Compound; Symmetry; System; Functional; Remark; Result
alpha-quartz silicon(IV) oxide; P3221; N in an interstitial position, in its lowest form at each charge; r²SCAN; not checked against measurements; relaxation volume in charge state 0 12.1 Å³
gas-phase ion-pair formation e⁻ + ZnCl(OPh) → ZnCl⁻ + OPh⁺ + e⁻; -; -; ωB97M-V//ωB97X-D3(BJ); not checked against measurements; thermodynamic energy threshold E_thr at 0 K 9.28 eV
a 6-atom Cu cluster on bare θ-TaN(0001), ending in Ta; -; lowest heaped or upright form; PBEsol; -; "shortest Cu-Cu distance in the cluster 2.33 Å; min. distance to a surface tantalum atom 2.47 Å; cluster charge by Bader (QTAIM) partitioning -1.85 e; Hirshfeld net spin population N↑ − N↓ of the cluster 0.0 μB; binding energy of the cluster to the surface, relative to the free cluster in the same frozen geometry (positive if bound) 13.61 eV"
AlMe2(OiPr) adsorbed on a free monolayer of MoS2, with one top S in 16 missing; -; coverage 0.72 per nm², intact; HSE06-D3//r2SCAN+rVV10; "not checked against measurements; counts from the monomer, though the vapour can be largely dimers"; adsorption energy (negative if bound) -1.04 eV
amorphous In-Ga oxide (In:Ga = 1:5); -; "Ga atom (neighbours O at 1.80, 1.83 and 1.85 Å; nearest metal Ga at 2.89 Å; 2.4 Å from the defect) with the most spin in its sphere at an O vacancy holding one H (charge 0; as H on metal; the missing O was bonded to 3 Ga; nearest metals Ga at 1.8 Å, Ga at 1.8 Å, Ga at 2.4 Å, Ga at 3.4 Å and Ga at 3.5 Å)"; r²SCAN; "not checked against measurements; a learned potential made the glass; this method's Ga and In couplings were 30 to 70% too small in two measured radicals; the isotropic part lacks core polarization; this form is never the stable one in HSE06"; "Fermi contact term of the ⁶⁹Ga nucleus 1089 MHz; smallest-magnitude principal component of the ⁶⁹Ga HFC tensor 1024 MHz; gallium-69 principal hyperfine parameter A of intermediate magnitude 1026 MHz; largest-magnitude principal value of the ⁶⁹Ga hyperfine tensor 1218 MHz"
dissociation of adsorbed BOH into adsorbed OH and B on Mo(321); -; -; r2SCAN+rVV10//rev-vdW-DF2; not checked against measurements; reaction energy relative to isolated adsorbed species, without coadsorbate interactions -0.43 eV
gas-phase reaction GaEt → GaH + C2H4; -; -; PBE0-D3(BJ); -; "magnitude of the imaginary vibrational frequency at the first-order saddle point 510 cm⁻¹; TS C-H bond distance (cleaving bond) 1.880 Å; TS Ga-C bond distance (cleaving bond) 2.260 Å; Ga-H distance of the forming bond at the TS 1.699 Å"
wurtzite Al0.67Sc0.33N with Mg on 4.17% of the cation sites and Si on 4.17% of the cation sites; -; stress-free, one quasi-random Al28Sc16Si2Mg2N48 cell, single domain; r²SCAN; not checked against measurements; "elastic modulus C11 304 GPa; elastic modulus C12 143 GPa; elastic modulus C13 129 GPa; elastic modulus C33 209 GPa; elastic modulus C44 99 GPa"
amorphous InGaZnO_x (In/Ga/Zn molar ratio 4/1/1); -; O atom (bonded to 1 In, 1 Ga and 1 Zn at 1.84 to 2.12 Å), defect-free, quenched sample 2; HSE06 on r2SCAN geometries; "such values missed their lab check; a learned potential made the glass"; ¹⁷O quadrupole coupling C_Q (eQV_zz/h) 5.77 MHz
single H substituting for one O in amorphous In–Ga oxide of composition In:Ga = 2:1; -; mean over sites; r²SCAN; "a learned potential made the glass; not checked against measurements; in r2SCAN it would probably ionise first at some sites"; "minimum one-step diffusion barrier for H hopping between metal neighbors in the +1 charge state 1.72 eV; lowest Eb, metal-bound H → OH, single hop, charge +1 1.23 eV"
a single Ru adatom on bare RuO2(110); -; unreacted with the surface; RPBE; "the same calculation in r2SCAN+rVV10 missed its lab check; the slab's magnetism may be an artefact"; −E_ads, relative to the free atom (positive for stable adsorption) 3.02 eV
zinc-blende Si0.5Ge0.5; -; Hg replacing Si, an ordered alloy, net spin 1 μB at charge -1 and 0 μB at charge -2; DD-r2SCAN; -; "(1−/2−) double acceptor level above the valence band 0.62 eV; (1−/2−) double acceptor level below the conduction band 0.47 eV"
cubic diamond (carbon); -; substitutional Mo atom; HSE06; "not converged with the cell's size; less sure for a partly filled d or f shell; the host's gap may be too narrow"; "(0/1−) acceptor level above the valence band 4.01 eV; (0/1−) acceptor level below the conduction band 1.29 eV"
pristine Al(111); -; "surface Al atom (bonded to 9 Al; level with the surface's top heavy atom; one of 16 alike)"; PBEsol ΔSCF on r2SCAN+rVV10 geometries; its lab check passed, but had no case like this; "binding energy Eb of the aluminum 2p3/2 level with respect to the Fermi energy after calibration to one experimental line 72.65 eV; Al 2p3/2 BE shift from the substrate signal 0.01 eV"
gas-phase dissociation BCl(OEt) → BCl + OEt; -; -; PBE0-D3(BJ)//ωB97X-D3(BJ); "not checked against measurements; a structure keeps a stray imaginary mode"; dissociation energy at 0 K 4.26 eV
Si–Ge oxidation by HO2⁻(aq) in SiGe modeled as the SiHF2-GeH3 cluster; -; 3 further explicit waters, etchant at 1 mol/L, multistep oxidation; ωB97M-V/C-PCM//B3LYP-D4; "this method missed its lab check; the change with temperature is unreliable; ωB97M-V's barriers for Ge and SiGe are far above those from measured etch rates"; log10 of the Eyring rate constant per bond (s⁻¹) at 80 °C and 1 M etchant 7.1
C vacancy near the interface of SiO2 on the (0001) and (000-1) faces of 4H-SiC; -; 3.1 Å into the 4H-SiC from interface 2, the C face, (000-1), of 4H-SiC against SiO2, at a site bonded to 4 Si; HISS; "one site in one model; shallow levels aren't counted; the carrier is trapped on other atoms nearby"; "favoured charge state with the Fermi energy at the 4H-SiC VBM 2 e; equilibrium defect charge with EF aligned to the bottom of the conduction band of 4H-SiC -2 e"
tetragonal Hf0.5Zr0.5O2:Sn (P42/nmc, Sn at 18.8% of cations); -; stress-free, one quasi-random Hf13Zr13Sn6O64 cell; PBEsol; not checked against measurements; "shortest pseudocubic lattice parameter 5.070 Å; intermediate pseudocubic lattice constant 5.077 Å; max(apc, bpc, cpc) 5.238 Å"
decomposition of adsorbed CHC to adsorbed C2 and adsorbed H on silicon-terminated HfSi(210) (indexed with b < c < a); -; -; harmonic transition-state theory on rev-vdW-DF2; this method missed its lab check on barriers; "log10 of the rate constant of the forward reaction in s⁻¹ at 200 °C 3.7; log10 of the rate constant of the forward reaction in s⁻¹ at 300 °C 5.4; log10 of the rate constant of the forward reaction in s⁻¹ at 400 °C 6.6; log10 kb (s⁻¹ per site, unit coverages) at 300 °C 6.3"
a-Ta2O5 (4.7 OH/nm²); -; "reaction O-[C4H12NSi]* + Ru(EtCp)2 → O-Ru(EtCp)* + [C4H12NSi]EtCp (Ru(EtCp)2 = bis(ethylcyclopentadienyl)ruthenium) at a full inhibitor layer of bis(dimethylamino)dimethylsilane (bound by SiMe2(NMe2)2 + H* → SiC4H12N* + C2H7N; 3.1 per nm²), less one molecule per cell,, 1.27 nm² cell, gas at 10 Pa"; transition-state theory on r2SCAN+rVV10; "not checked against measurements; from a constrained structure, not a true saddle; one patch of a glass that a learned potential made; the final products' energy is unknown; the slab has a lower form; with estimated vibrations"; "log10(r_net / s⁻¹) per site at 150 °C, competing reactions neglected -53.3; log10(r_net / s⁻¹) per site at 250 °C, competing reactions neglected -43.6; log10(r_net / s⁻¹) per site at 350 °C, competing reactions neglected -37.0"
underdense amorphous InGaZnO4 of density 5.53 g/cm³; -; "11 O atoms (those within 4 Å of the defect) at an O vacancy holding one H (charge +1; as H on metal; the missing O was bonded to 1 In and 2 Ga; nearest metals Ga at 1.7 Å, In at 2.2 Å, Ga at 2.5 Å, Zn at 3.0 Å and Ga at 3.5 Å)"; r²SCAN; "not checked against measurements; a learned potential made the glass; without the cell's charged background, about 0.2 eV higher per unit of positive charge"; mean initial-state ΔEB(O 1s) relative to the same atoms with no defect 0.09 eV
alpha-aluminum(III) oxide; -; O vacancy, net spin 0 μB at charge +2 and 1 μB at charge +1; r2SCAN + one-dimensional multiphonon theory with HSE06 coupling; "other routes probably dominate; such values missed their lab check badly, and real capture can be far faster"; "direct multiphonon-emission cross section for conduction-band electron capture at room temperature, q = +2 2e-23 cm²; direct multiphonon hole capture cross-section at room temperature, charge state +1 1.2e-23 cm²"
4H-carborundum; -; H in an interstitial position complexed with H in an interstitial position, 4H polytype, charge 0, C3v symmetry, local vibrational mode: the 2nd highest of 3, mainly a rattling of the whole H2 molecule, 2-fold degenerate; r²SCAN; -; "fractional contribution to the mode's kinetic energy from the defect's other hydrogen atom 0.82; mode kinetic energy fraction on one of the two defect H atoms 0.12"
dissociative electron attachment to gas-phase PH2(OH) forming OH⁻ and PH2; -; -; r2SCAN-D4//ωB97X-D3(BJ); not checked against measurements; thermodynamic energy threshold E_thr at 0 K 1.96 eV